[r²SCAN+rVV10] OH-terminated α-Al2O3(0001) with terminal and bridging OH densities of 5.1 and 5.1 nm⁻², respectively, C atom (in C3H9Si; bonded to 3 H and Si; one of 3 alike) of reacted SiMe3Cl (split into C3H9Si (on O) and Cl (on Al)), adsorbate coverage of 0.73 per nm² (remark: other products may be lower): shortest bond length C-H = 1.09 Å, longest bond length C-H = 1.10 Å, bond length C-Si = 1.86 Å, height above the adsorbate-free surface's top heavy atom = 2.4 Å
[r²SCAN+rVV10] monoclinic HfO2(-111) fluorinated to 18.3 F atoms/nm², C atom (bonded to 2 H, C and Zn; C-C 1.53 Å, C-Zn 1.92 Å) of intact adsorbed ZnEt2, adsorbate coverage of 0.76 per nm² (remark: the surface is metastable, as it has a lower form; a bond of the surface opens): shortest bond length C-H = 1.09 Å, longest bond length C-H = 1.10 Å, height above the adsorbate-free surface's top heavy atom = 2.6 Å